Relaxed structures from a DFT study of HCOOH adsorbed on GaN(0001), with NH2 on three in four of the top Ga atoms and NH3 on the rest

They can include metastable forms and reference structures, such as a clean host or a free molecule. Learned potentials proposed many of the starting structures, and made any amorphous part.

A slab (CGa48H38N60O2), relaxed in r2SCAN+rVV10 with the first 57 atoms held:
149
Lattice="11.0056 0 0 -5.5028 9.5311 0 0 0 29" pbc="T T F"
H 1.828 0.011 5
H -0.904 1.588 5
H 1.828 3.165 5
H 7.331 3.188 5
H 4.598 4.766 5
H 7.33 6.342 5
H 1.827 6.365 5
H -0.904 7.942 5
H 1.828 9.52 5
N 7.339 0.003 6.02
N 4.586 1.588 5.954
N 10.085 1.588 6.02
N 1.836 3.18 6.02
N 7.339 3.174 6.02
N -0.917 4.766 5.954
N 4.582 4.766 6.02
N -3.667 6.357 6.02
N 1.836 6.351 6.02
N -0.921 7.942 6.02
N 4.586 7.943 5.954
N -3.667 9.528 6.02
Ga 3.708 0.068 6.603
Ga 0.917 1.588 6.64
Ga 6.341 1.589 6.604
Ga 3.708 3.109 6.603
Ga -1.795 3.245 6.604
Ga 0.839 4.766 6.603
Ga 6.42 4.766 6.64
Ga -1.795 6.286 6.603
Ga 3.708 6.422 6.603
Ga 0.917 7.943 6.64
Ga 6.342 7.943 6.603
Ga 3.708 9.463 6.604
N 3.668 0 8.56
N 9.171 0 8.56
N 0.917 1.589 8.56
N 6.42 1.589 8.56
N -1.834 3.177 8.56
N 3.668 3.177 8.56
N 0.917 4.766 8.56
N 6.42 4.766 8.56
N -1.834 6.354 8.56
N 3.668 6.354 8.56
N -4.586 7.943 8.56
N 0.917 7.943 8.56
Ga 1.834 0 9.198
Ga 7.337 0 9.198
Ga -0.917 1.589 9.198
Ga 4.586 1.589 9.198
Ga 1.834 3.177 9.198
Ga 7.337 3.177 9.198
Ga -0.917 4.766 9.198
Ga 4.586 4.766 9.198
Ga -3.668 6.354 9.198
Ga 1.834 6.354 9.198
Ga -0.917 7.943 9.198
Ga 4.586 7.943 9.198
N 1.835 0.003 11.143
N -0.913 1.586 11.139
N 4.587 1.586 11.146
N 1.831 3.171 11.135
N 7.338 3.182 11.139
N -0.919 4.766 11.147
N 4.593 4.765 11.136
N 1.833 6.362 11.135
N 7.333 6.354 11.144
N -0.915 7.939 11.143
N 4.587 7.945 11.146
N 1.829 9.528 11.139
Ga 9.164 0.004 11.784
Ga 0.917 1.587 11.803
Ga 6.427 1.591 11.783
Ga 3.666 3.182 11.775
Ga 9.172 3.169 11.783
Ga 0.926 4.768 11.772
Ga 6.422 4.766 11.803
Ga 3.667 6.349 11.777
Ga -1.84 6.357 11.791
Ga -4.582 7.947 11.792
Ga 0.915 7.944 11.805
Ga -1.833 9.524 11.79
N 9.156 0.005 13.726
N 0.918 1.586 13.742
N 6.432 1.6 13.727
N 3.664 3.184 13.713
N 9.177 3.165 13.732
N 0.934 4.768 13.707
N 6.424 4.763 13.744
N 3.668 6.345 13.714
N -1.845 6.351 13.742
N 0.912 7.944 13.744
N -4.584 7.953 13.742
N -1.826 9.522 13.741
Ga 4.589 1.599 14.282
Ga -0.901 4.762 14.276
Ga 4.573 7.941 14.291
Ga 1.844 0.012 14.405
Ga -0.909 1.573 14.403
Ga 1.834 3.179 14.385
Ga 7.352 3.19 14.389
Ga 4.585 4.762 14.393
Ga 1.84 6.356 14.392
Ga 7.32 6.355 14.411
Ga -0.915 7.927 14.414
Ga 1.821 9.53 14.4
N 7.17 0.078 16.313
N 1.988 0.164 16.306
N 10.111 1.404 16.311
N 4.58 1.667 16.276
N 1.728 3.198 16.298
N 7.354 3.168 16.342
N -0.787 4.67 16.257
N 4.637 4.661 16.304
N 1.907 6.441 16.302
N 7.095 6.416 16.297
N -0.863 7.722 16.309
N 4.459 7.933 16.278
H 0.071 4.124 16.495
H 3.559 7.482 16.537
H 5.397 1.14 16.617
H 3.7 1.253 16.604
H 1.827 2.223 16.588
H 7.129 2.195 16.562
H 4.628 2.664 16.556
H 6.507 3.673 16.609
H -1.614 4.211 16.63
H 5.42 5.265 16.575
H 1.003 6.829 16.586
H 5.239 7.384 16.65
H 4.501 8.916 16.596
H 8.039 0.402 16.729
H -0.097 1.899 16.701
H 9.315 1.88 16.723
H 2.543 3.647 16.703
H 3.834 5.125 16.718
H 1.902 5.512 16.713
H -0.719 5.61 16.656
H -3.725 7.344 16.66
H -1.726 7.395 16.726
H 1.577 8.666 16.678
H -2.879 9.017 16.708
H 1.113 0.119 16.818
H 7.617 5.779 16.891
H -0.524 8.501 16.86
H 8.055 3.326 17.812
O -2.333 5.462 18.725
O 8.41 3.227 18.784
C -2.28 4.394 19.298
H -1.944 4.295 20.341

A slab (CGa48H38N60O2), relaxed in r2SCAN+rVV10 with the first 57 atoms held:
149
Lattice="11.0056 0 0 -5.5028 9.5311 0 0 0 29" pbc="T T F"
H 1.828 0.011 5
H -0.904 1.588 5
H 1.828 3.165 5
H 7.331 3.188 5
H 4.598 4.766 5
H 7.33 6.342 5
H 1.827 6.365 5
H -0.904 7.942 5
H 1.828 9.52 5
N 7.339 0.003 6.02
N 4.586 1.588 5.954
N 10.085 1.588 6.02
N 1.836 3.18 6.02
N 7.339 3.174 6.02
N -0.917 4.766 5.954
N 4.582 4.766 6.02
N -3.667 6.357 6.02
N 1.836 6.351 6.02
N -0.921 7.942 6.02
N 4.586 7.943 5.954
N -3.667 9.528 6.02
Ga 3.708 0.068 6.603
Ga 0.917 1.588 6.64
Ga 6.341 1.589 6.604
Ga 3.708 3.109 6.603
Ga -1.795 3.245 6.604
Ga 0.839 4.766 6.603
Ga 6.42 4.766 6.64
Ga -1.795 6.286 6.603
Ga 3.708 6.422 6.603
Ga 0.917 7.943 6.64
Ga 6.342 7.943 6.603
Ga 3.708 9.463 6.604
N 3.668 0 8.56
N 9.171 0 8.56
N 0.917 1.589 8.56
N 6.42 1.589 8.56
N -1.834 3.177 8.56
N 3.668 3.177 8.56
N 0.917 4.766 8.56
N 6.42 4.766 8.56
N -1.834 6.354 8.56
N 3.668 6.354 8.56
N -4.586 7.943 8.56
N 0.917 7.943 8.56
Ga 1.834 0 9.198
Ga 7.337 0 9.198
Ga -0.917 1.589 9.198
Ga 4.586 1.589 9.198
Ga 1.834 3.177 9.198
Ga 7.337 3.177 9.198
Ga -0.917 4.766 9.198
Ga 4.586 4.766 9.198
Ga -3.668 6.354 9.198
Ga 1.834 6.354 9.198
Ga -0.917 7.943 9.198
Ga 4.586 7.943 9.198
N 1.837 0.003 11.144
N -0.912 1.586 11.135
N 4.587 1.586 11.147
N 1.833 3.173 11.138
N 7.336 3.181 11.138
N -0.919 4.767 11.146
N 4.592 4.764 11.137
N 1.831 6.36 11.137
N 7.334 6.353 11.142
N -0.915 7.943 11.145
N 4.586 7.944 11.144
N 1.828 9.529 11.139
Ga 9.165 0.005 11.78
Ga 0.916 1.587 11.798
Ga 6.425 1.593 11.789
Ga 3.669 3.179 11.781
Ga 9.17 3.168 11.779
Ga 0.923 4.767 11.775
Ga 6.422 4.766 11.803
Ga 3.666 6.348 11.776
Ga -1.84 6.359 11.789
Ga -4.583 7.945 11.787
Ga 0.916 7.944 11.806
Ga -1.832 9.528 11.797
N 9.16 0.007 13.72
N 0.917 1.585 13.736
N 6.428 1.599 13.732
N 3.666 3.182 13.721
N 9.175 3.162 13.72
N 0.924 4.768 13.717
N 6.424 4.767 13.741
N 3.662 6.345 13.713
N -1.845 6.355 13.741
N 0.916 7.943 13.746
N -4.588 7.95 13.735
N -1.826 9.526 13.753
Ga 4.588 1.598 14.317
Ga -0.914 4.757 14.275
Ga 4.57 7.942 14.284
Ga 1.839 0.005 14.398
Ga 7.329 0.002 14.399
Ga -0.911 1.579 14.396
Ga 1.827 3.18 14.37
Ga 7.347 3.189 14.4
Ga 4.588 4.767 14.391
Ga 1.838 6.356 14.398
Ga 7.32 6.357 14.403
Ga -0.909 7.928 14.413
N 7.216 0.071 16.311
N 1.945 0.16 16.287
N 10.117 1.428 16.308
N 4.738 1.699 16.306
N 1.89 3.135 16.302
N 7.514 3.307 16.31
N -0.889 4.701 16.27
N 4.65 4.683 16.3
N 1.916 6.412 16.308
N 7.124 6.444 16.302
N -0.839 7.733 16.314
N 4.467 7.938 16.274
H 2.002 2.119 16.463
H 3.58 7.465 16.538
H 5.595 1.176 16.57
H 4.834 2.702 16.552
H 2.806 3.506 16.555
H -1.769 4.235 16.568
H -0.075 4.164 16.578
H 5.444 5.269 16.57
H -0.815 5.661 16.624
H 1.019 6.788 16.62
H 5.262 7.41 16.645
H 4.48 8.92 16.591
H 8.078 0.46 16.688
H -0.005 1.764 16.677
H 9.424 2.037 16.733
H 7.441 2.385 16.729
H 6.712 3.801 16.691
H 3.859 5.157 16.725
H 1.934 5.473 16.697
H -3.651 7.368 16.651
H -1.747 7.565 16.729
H 1.694 8.659 16.688
H -2.795 9.204 16.737
H 1.112 0.038 16.849
H 3.939 1.348 16.832
H 7.637 5.762 16.848
H -0.412 8.504 16.817
H 1.379 3.242 17.846
O 2.967 1.858 18.926
O 1.159 3.208 18.854
C 2.043 2.434 19.456
H 1.838 2.368 20.536

A slab (CGa48H38N60O2), relaxed in r2SCAN+rVV10 with the first 57 atoms held:
149
Lattice="11.0056 0 0 -5.5028 9.5311 0 0 0 29" pbc="T T F"
H 1.828 0.011 5
H -0.904 1.588 5
H 1.828 3.165 5
H 7.331 3.188 5
H 4.598 4.766 5
H 7.33 6.342 5
H 1.827 6.365 5
H -0.904 7.942 5
H 1.828 9.52 5
N 7.339 0.003 6.02
N 4.586 1.588 5.954
N 10.085 1.588 6.02
N 1.836 3.18 6.02
N 7.339 3.174 6.02
N -0.917 4.766 5.954
N 4.582 4.766 6.02
N -3.667 6.357 6.02
N 1.836 6.351 6.02
N -0.921 7.942 6.02
N 4.586 7.943 5.954
N -3.667 9.528 6.02
Ga 3.708 0.068 6.603
Ga 0.917 1.588 6.64
Ga 6.341 1.589 6.604
Ga 3.708 3.109 6.603
Ga -1.795 3.245 6.604
Ga 0.839 4.766 6.603
Ga 6.42 4.766 6.64
Ga -1.795 6.286 6.603
Ga 3.708 6.422 6.603
Ga 0.917 7.943 6.64
Ga 6.342 7.943 6.603
Ga 3.708 9.463 6.604
N 3.668 0 8.56
N 9.171 0 8.56
N 0.917 1.589 8.56
N 6.42 1.589 8.56
N -1.834 3.177 8.56
N 3.668 3.177 8.56
N 0.917 4.766 8.56
N 6.42 4.766 8.56
N -1.834 6.354 8.56
N 3.668 6.354 8.56
N -4.586 7.943 8.56
N 0.917 7.943 8.56
Ga 1.834 0 9.198
Ga 7.337 0 9.198
Ga -0.917 1.589 9.198
Ga 4.586 1.589 9.198
Ga 1.834 3.177 9.198
Ga 7.337 3.177 9.198
Ga -0.917 4.766 9.198
Ga 4.586 4.766 9.198
Ga -3.668 6.354 9.198
Ga 1.834 6.354 9.198
Ga -0.917 7.943 9.198
Ga 4.586 7.943 9.198
N 1.835 0.001 11.142
N -0.914 1.588 11.135
N 4.589 1.585 11.142
N 1.832 3.174 11.144
N 7.338 3.184 11.136
N -0.919 4.767 11.148
N 4.592 4.769 11.137
N -3.67 6.355 11.143
N 1.829 6.357 11.14
N -0.914 7.939 11.144
N 4.586 7.943 11.144
N 1.831 9.524 11.136
Ga 9.167 0.005 11.783
Ga 0.912 1.582 11.794
Ga 6.432 1.59 11.775
Ga 3.676 3.18 11.768
Ga 9.171 3.171 11.787
Ga 0.916 4.769 11.782
Ga 6.423 4.769 11.802
Ga -1.84 6.356 11.799
Ga 3.663 6.352 11.782
Ga -4.584 7.945 11.791
Ga 0.916 7.942 11.809
Ga -1.833 9.524 11.788
N 9.166 0.013 13.717
N 0.917 1.584 13.736
N 6.438 1.593 13.711
N 3.679 3.181 13.711
N 9.171 3.166 13.726
N 0.92 4.761 13.739
N 6.421 4.772 13.739
N -1.844 6.35 13.749
N 3.658 6.352 13.721
N 0.916 7.938 13.749
N -4.589 7.955 13.742
N -1.828 9.525 13.736
Ga 4.605 1.589 14.283
Ga 1.84 3.173 14.307
Ga -0.918 4.75 14.325
Ga 4.569 7.95 14.299
Ga 1.841 0.007 14.401
Ga -0.911 1.589 14.415
Ga 7.338 3.186 14.389
Ga 4.59 4.776 14.387
Ga 1.835 6.355 14.42
Ga 7.319 6.36 14.413
Ga -0.912 7.931 14.407
Ga 1.833 9.53 14.395
N 7.201 0.084 16.303
N 2.038 0.191 16.281
N 10.023 1.474 16.302
N 4.772 1.63 16.276
N 2.085 3.063 16.257
N 7.429 3.33 16.294
N 4.577 4.701 16.302
N -1.054 4.775 16.298
N 1.879 6.439 16.325
N 7.082 6.467 16.302
N -0.862 7.775 16.306
N 4.447 7.985 16.286
H 5.65 1.106 16.507
H 2.139 2.042 16.456
H 2.989 3.475 16.503
H -1.988 4.359 16.505
H 4.836 2.608 16.588
H 5.392 5.245 16.595
H -1.009 5.756 16.59
H 0.974 6.818 16.612
H 3.56 7.519 16.554
H 4.446 8.972 16.595
H 8.062 0.496 16.663
H 3.964 1.189 16.713
H 9.38 2.156 16.691
H 6.605 3.795 16.659
H 3.806 5.254 16.669
H -3.722 7.394 16.66
H 5.236 7.467 16.681
H 1.697 8.676 16.692
H -2.755 9.121 16.678
H 7.429 2.424 16.752
H 1.907 5.545 16.806
H -1.75 7.583 16.751
H -0.4 8.513 16.824
H 1.276 0.256 16.947
H -0.144 1.594 16.872
H -0.382 4.276 16.906
H 7.564 5.793 16.884
H 1.392 3.428 16.959
O 0.573 3.889 18.335
O 0.813 1.674 18.62
C 0.66 2.832 19.041
H 0.6 2.989 20.138

A slab (CGa48H38N60O2), relaxed in r2SCAN+rVV10 with the first 57 atoms held:
149
Lattice="11.0056 0 0 -5.5028 9.5311 0 0 0 29" pbc="T T F"
H 1.828 0.011 5
H -0.904 1.588 5
H 1.828 3.165 5
H 7.331 3.188 5
H 4.598 4.766 5
H 7.33 6.342 5
H 1.827 6.365 5
H -0.904 7.942 5
H 1.828 9.52 5
N 7.339 0.003 6.02
N 4.586 1.588 5.954
N 10.085 1.588 6.02
N 1.836 3.18 6.02
N 7.339 3.174 6.02
N -0.917 4.766 5.954
N 4.582 4.766 6.02
N -3.667 6.357 6.02
N 1.836 6.351 6.02
N -0.921 7.942 6.02
N 4.586 7.943 5.954
N -3.667 9.528 6.02
Ga 3.708 0.068 6.603
Ga 0.917 1.588 6.64
Ga 6.341 1.589 6.604
Ga 3.708 3.109 6.603
Ga -1.795 3.245 6.604
Ga 0.839 4.766 6.603
Ga 6.42 4.766 6.64
Ga -1.795 6.286 6.603
Ga 3.708 6.422 6.603
Ga 0.917 7.943 6.64
Ga 6.342 7.943 6.603
Ga 3.708 9.463 6.604
N 3.668 0 8.56
N 9.171 0 8.56
N 0.917 1.589 8.56
N 6.42 1.589 8.56
N -1.834 3.177 8.56
N 3.668 3.177 8.56
N 0.917 4.766 8.56
N 6.42 4.766 8.56
N -1.834 6.354 8.56
N 3.668 6.354 8.56
N -4.586 7.943 8.56
N 0.917 7.943 8.56
Ga 1.834 0 9.198
Ga 7.337 0 9.198
Ga -0.917 1.589 9.198
Ga 4.586 1.589 9.198
Ga 1.834 3.177 9.198
Ga 7.337 3.177 9.198
Ga -0.917 4.766 9.198
Ga 4.586 4.766 9.198
Ga -3.668 6.354 9.198
Ga 1.834 6.354 9.198
Ga -0.917 7.943 9.198
Ga 4.586 7.943 9.198
N 1.836 0.004 11.143
N -0.912 1.586 11.137
N 4.585 1.588 11.145
N 1.83 3.173 11.137
N 7.336 3.183 11.137
N -0.919 4.766 11.146
N 4.591 4.766 11.137
N 1.832 6.359 11.138
N 7.334 6.353 11.143
N -0.915 7.94 11.144
N 4.588 7.943 11.148
N 1.829 9.528 11.137
Ga 9.164 0.005 11.78
Ga 0.917 1.588 11.803
Ga 6.426 1.593 11.78
Ga 3.665 3.183 11.778
Ga 9.17 3.169 11.781
Ga 0.922 4.766 11.78
Ga 6.42 4.766 11.806
Ga 3.666 6.348 11.779
Ga -1.84 6.355 11.791
Ga -4.578 7.946 11.789
Ga 0.916 7.944 11.802
Ga -1.833 9.528 11.79
N 9.156 0.005 13.72
N 0.917 1.587 13.743
N 6.43 1.597 13.72
N 3.662 3.187 13.714
N 9.173 3.161 13.721
N 0.926 4.77 13.722
N 6.42 4.768 13.744
N -1.843 6.349 13.743
N 3.665 6.348 13.723
N 0.916 7.944 13.744
N -4.577 7.953 13.74
N -1.825 9.527 13.743
Ga 4.592 1.604 14.289
Ga -0.913 4.753 14.288
Ga 4.581 7.945 14.276
Ga 1.845 0.015 14.406
Ga 7.326 0.004 14.397
Ga 10.092 1.576 14.396
Ga 1.834 3.177 14.394
Ga 7.342 3.186 14.396
Ga 4.586 4.762 14.405
Ga 1.842 6.36 14.386
Ga 7.322 6.355 14.409
Ga -0.913 7.93 14.398
N 7.167 0.068 16.305
N 1.989 0.159 16.306
N 10.104 1.399 16.309
N 4.639 1.698 16.277
N 1.731 3.193 16.307
N 7.474 3.252 16.309
N -0.911 4.617 16.281
N 4.616 4.643 16.305
N 1.779 6.355 16.328
N 7.126 6.39 16.302
N -0.872 7.715 16.299
N 4.493 7.969 16.258
H 4.684 2.707 16.534
H 0.83 6.726 16.489
H 3.609 7.544 16.548
H 5.48 1.188 16.593
H 1.822 2.213 16.587
H -1.785 4.125 16.553
H -0.07 4.077 16.555
H 5.394 5.224 16.624
H 1.703 5.375 16.602
H 4.531 8.961 16.559
H 8.034 0.366 16.743
H 3.781 1.285 16.651
H -0.079 1.859 16.687
H 9.333 1.925 16.711
H 7.364 2.313 16.684
H 2.563 3.619 16.707
H 6.671 3.749 16.686
H -0.867 5.546 16.698
H -3.692 7.279 16.748
H -1.77 7.409 16.655
H 5.245 7.414 16.672
H 1.507 8.672 16.684
H -2.858 9.026 16.699
H 1.123 0.086 16.829
H 3.822 5.09 16.754
H 7.571 5.659 16.844
H -0.57 8.508 16.854
H 2.192 6.9 17.856
O 2.209 7.27 18.816
O 4.324 6.495 18.871
C 3.374 7.036 19.388
H 3.383 7.407 20.425

A slab (CGa48H38N60O2), relaxed in r2SCAN+rVV10 with the first 57 atoms held:
149
Lattice="11.0056 0 0 -5.5028 9.5311 0 0 0 29" pbc="T T F"
H 1.828 0.011 5
H -0.904 1.588 5
H 1.828 3.165 5
H 7.331 3.188 5
H 4.598 4.766 5
H 7.33 6.342 5
H 1.827 6.365 5
H -0.904 7.942 5
H 1.828 9.52 5
N 7.339 0.003 6.02
N 4.586 1.588 5.954
N 10.085 1.588 6.02
N 1.836 3.18 6.02
N 7.339 3.174 6.02
N -0.917 4.766 5.954
N 4.582 4.766 6.02
N -3.667 6.357 6.02
N 1.836 6.351 6.02
N -0.921 7.942 6.02
N 4.586 7.943 5.954
N -3.667 9.528 6.02
Ga 3.708 0.068 6.603
Ga 0.917 1.588 6.64
Ga 6.341 1.589 6.604
Ga 3.708 3.109 6.603
Ga -1.795 3.245 6.604
Ga 0.839 4.766 6.603
Ga 6.42 4.766 6.64
Ga -1.795 6.286 6.603
Ga 3.708 6.422 6.603
Ga 0.917 7.943 6.64
Ga 6.342 7.943 6.603
Ga 3.708 9.463 6.604
N 3.668 0 8.56
N 9.171 0 8.56
N 0.917 1.589 8.56
N 6.42 1.589 8.56
N -1.834 3.177 8.56
N 3.668 3.177 8.56
N 0.917 4.766 8.56
N 6.42 4.766 8.56
N -1.834 6.354 8.56
N 3.668 6.354 8.56
N -4.586 7.943 8.56
N 0.917 7.943 8.56
Ga 1.834 0 9.198
Ga 7.337 0 9.198
Ga -0.917 1.589 9.198
Ga 4.586 1.589 9.198
Ga 1.834 3.177 9.198
Ga 7.337 3.177 9.198
Ga -0.917 4.766 9.198
Ga 4.586 4.766 9.198
Ga -3.668 6.354 9.198
Ga 1.834 6.354 9.198
Ga -0.917 7.943 9.198
Ga 4.586 7.943 9.198
N 1.828 0.003 11.139
N -0.912 1.59 11.139
N 4.586 1.592 11.143
N 1.829 3.173 11.139
N 7.335 3.181 11.14
N -0.919 4.765 11.146
N 4.591 4.77 11.138
N 1.832 6.354 11.137
N 7.338 6.35 11.143
N -0.915 7.944 11.146
N 4.588 7.941 11.146
N 1.835 9.528 11.137
Ga 3.66 0.006 11.774
Ga 9.174 0.003 11.78
Ga 0.916 1.588 11.808
Ga 6.425 1.589 11.78
Ga 3.664 3.188 11.777
Ga 9.169 3.172 11.789
Ga 0.918 4.764 11.788
Ga 6.42 4.766 11.807
Ga -1.837 6.351 11.788
Ga 3.665 6.351 11.787
Ga -4.579 7.941 11.791
Ga 0.924 7.941 11.788
N 3.66 0.011 13.722
N 9.174 0.002 13.721
N 0.917 1.584 13.746
N 6.425 1.583 13.726
N 3.663 3.192 13.713
N 9.166 3.171 13.729
N 0.917 4.764 13.728
N 6.422 4.767 13.744
N -1.832 6.359 13.75
N 3.653 6.352 13.73
N -4.577 7.939 13.734
N 0.922 7.943 13.731
Ga 4.585 1.609 14.286
Ga -0.916 4.76 14.331
Ga 4.585 7.938 14.302
Ga -0.914 7.954 14.299
Ga 7.346 -0.001 14.381
Ga -0.913 1.583 14.402
Ga 1.832 3.175 14.396
Ga 7.333 3.18 14.394
Ga 4.585 4.771 14.398
Ga 1.821 6.353 14.406
Ga 7.327 6.354 14.43
Ga -3.675 9.53 14.417
N 1.908 0.143 16.314
N 10.103 1.435 16.312
N 4.553 1.745 16.284
N 1.724 3.189 16.303
N 7.407 3.181 16.307
N -0.929 4.573 16.303
N 4.603 4.67 16.308
N 7.184 6.303 16.311
N 1.87 6.392 16.32
N 4.592 7.918 16.294
N -0.863 8.233 16.255
N 1.735 9.474 16.298
H 4.578 2.765 16.515
H -1.76 4.004 16.532
H -0.065 4.057 16.549
H -0.015 8.786 16.466
H 3.678 1.327 16.627
H 1.835 2.229 16.628
H 5.399 5.232 16.619
H 3.749 7.428 16.621
H 5.432 7.411 16.611
H 1.942 8.524 16.6
H -1.658 8.794 16.552
H 4.601 8.895 16.624
H 1.001 0.451 16.657
H 7.98 0.477 16.738
H 5.359 1.277 16.7
H 9.285 1.891 16.705
H -0.14 1.994 16.686
H 7.307 2.239 16.671
H 2.513 3.667 16.727
H 6.603 3.666 16.694
H 3.805 5.157 16.704
H 1.826 5.447 16.69
H 7.502 5.411 16.677
H 1.062 6.818 16.762
H -0.969 5.399 16.921
H -3.33 6.988 16.884
H -0.878 7.434 16.947
H -3.399 8.865 16.901
O -0.885 6.505 18.302
O -2.658 7.86 18.55
C -1.775 7.102 18.988
H -1.736 6.923 20.081
